Computed values

r2SCAN+rVV10 gives the (0001) face of hexagonal MoN2 (molybdenum dinitride) (P63/mmc, hexagonal) a work function of 6.8 eV.
r2SCAN+rVV10 gives trigonal IrCuSn2 intermetallic (P-3m1, trigonal) a magnetic moment of 0.0 μB per atom.
HSE06+D3 gives Zn(HF)F2·H2O (Cmc21) a theoretical least direct gap of 6.79 eV and a density of 3.08 g/cm³.
r²SCAN gives Re3Ni2Ir (Pmma) a theoretical band gap of 0.0 eV.